Calculated properties

We ran HSE06 on the N2ScY(0 0 1) surface (I4_1/amd, No. 141) (slab thickness = 7.0 Å) and found that its theoretical lowest direct bandgap is 1.331 eV. We ran HSE06 on the AsBiIn2(1 1 0) surface (I-42d, No. 122) (slab thickness = 4.6 Å) and found that its electron affinity χ is 3.36 eV. We ran r²SCAN on Al6CoCu2Ni3 (P4mm, No. 99) and found that its unit-cell edge length a is 2.891 angstrom and its cell parameter along the c axis is 17.32 angstrom. We ran PET-OMat-S (machine-learned potential) on the Fe2NiPd3(1 0 0) surface (C2/m, No. 12) (slab thickness = 11.8 Å) and found that its E_surf is 1.80 J/m^2.